Calculated properties

Task: estimate the r2SCAN result for a gold-for-iridium substitution (Au_Ir) (site 2 of 2) in Ir6CrTi in P-6m2, No. 187 (1/18 substitution).
Answer: mean density of states in a window of roughly ±0.4 eV centred on EF 0.589 states/eV per atom